Calculated properties

gamma-yttrium pyrosilicate; PBEsol; minimum pair distance r_min around Y sites 2.236 angstrom